Computed values

Crystal	Symmetry	System	Theory	Remark	Result
C4 Si1 Ti1 V2	#156	-	hybrid DFT (HSE06)	without LO-TO splitting	highest-frequency Γ mode without LO–TO splitting 811 cm⁻¹
Ca1 N1 Nb1 O2	#108	using the SrNbNO2 cell parameters	DFT (r2SCAN)	-	largest normal-mode wavenumber at the simulation cell's Brillouin-zone center 915.9 cm⁻¹
B2 TiCo	Pm-3m	+4.5% shear strain between [001] and [110]	hybrid DFT (HSE06)	-	density of states within about 0.2 eV of the Fermi energy 0.306 states/eV per atom; degree of spin polarisation around E_F 59.30 %; maximum site-projected spin moment 1.678 Bohr magnetons
Al4 As1 B2 P5	#156	+1.5% isotropic strain within the (0001) plane	DFT-PBEsol	-	energy relative to the unstrained structure 4.576 meV atom⁻¹; direction-averaged in-plane stress σ_ip (positive for tension) 2.686 GPa